DFT results

Task: estimate the r2SCAN result for SmGa (Cmcm).
Answer: CIELAB lightness 71, CIE a* 1, CIELAB b* (+ yellow, − blue) 1 and CIELAB chroma C* 2

Q: What does r2SCAN give for SrCo2Zn3 (P6/mmm)?
A: The size of the Co NMR quadrupolar coupling C_Q is 12.5 MHz, the position of the highest-frequency peak in the cobalt NQR spectrum is 2.66 MHz, the EFG V_zz (Zn) is 7.92 ×10²¹ V/m², the EFG asymmetry parameter η at the Zn site is 0.31, the size of the Zn NMR quadrupolar coupling C_Q is 23.4 MHz and the position of the highest-frequency peak in the zinc NQR spectrum is 6.88 MHz.